First-principles data

At the rev-vdW-DF2 level, ordered WS1.5Se0.5 in Cm shows an average spacing between adjacent layers of 6.285 Å.
According to PBE+D3(BJ), a sheet of BaSnF4 in P4/nmm (2 layers) (remark: doubtful) has an average spacing between adjacent layers of 10.81 Å.
At the r2SCAN+rVV10 level, ZrSnS4 in P2/m shows an average spacing between adjacent layers of 5.914 Å.
At the PBE+D3(BJ) level, WMo2S6 in Cm shows an average spacing between adjacent layers of 6.002 Å.
According to PBE+D3(BJ), HfSnS2Se2 in P2/m has an average spacing between adjacent layers of 5.906 Å.
According to rVV10, ScBiSb2Te6 in Cm has an average spacing between adjacent layers of 10.28 Å.
At the PBE+D3(BJ) level, ordered WSe1.5S0.5 in Cm shows an average spacing between adjacent layers of 6.337 Å.
According to PBE+D3(BJ), BiInSe3 in P21/m has an average spacing between adjacent layers of 9.328 Å.
According to PBE+D3(BJ), BiSb3S3Te3 in Cm has an average spacing between adjacent layers of 9.175 Å.
At the PBE+D3(BJ) level, WSTe in Pm shows an average spacing between adjacent layers of 6.568 Å.
At the PBE+D3(BJ) level, Bi4InSbTe9 in Cm shows an average spacing between adjacent layers of 10.02 Å.
At the PBE+D3(BJ) level, HfZrS2Se2 in P2/m shows an average spacing between adjacent layers of 5.937 Å.
According to PBE+D3(BJ), TiMoS4 in Cm has an average spacing between adjacent layers of 5.767 Å.
At the PBE+D3(BJ) level, ordered ZrSe1.5S1.5 in Pm shows an average spacing between adjacent layers of 9.001 Å.
At the PBE+D3(BJ) level, BiSbS3 in P21/m shows an average spacing between adjacent layers of 9.106 Å.
At the r2SCAN+D3(BJ) level, HfTaTe4 in P2/m shows an average spacing between adjacent layers of 6.798 Å.
According to PBE+D3(BJ), BiSb3Se2Te4 in Cm has an average spacing between adjacent layers of 9.819 Å.
At the rev-vdW-DF2 level, FeNbO2Se2 in P2/m shows an average spacing between adjacent layers of 5.686 Å.
At the PBE+D3(BJ) level, TaSnSe4 in C2/m shows an average spacing between adjacent layers of 5.969 Å.
According to PBE+D3(BJ), ordered HfS0.5SeTe0.5 in Cm has an average spacing between adjacent layers of 6.270 Å.
At the PBE+D3(BJ) level, a sheet of VOF (vanadium(III) oxyfluoride) in Pmmn (2 layers thick) (remark: doubtful) shows an average spacing between adjacent layers of 5.781 Å.
At the PBE+D3(BJ) level, ordered Hf0.6Zr0.4S2 in C2/m shows an average spacing between adjacent layers of 5.739 Å.
According to PBE+D3(BJ), MgPb3I8 in P2/m has an average spacing between adjacent layers of 6.932 Å.
According to rev-vdW-DF2, Hf2VS3Te3 in Cm (remark: doubtful) has an average spacing between adjacent layers of 6.333 Å.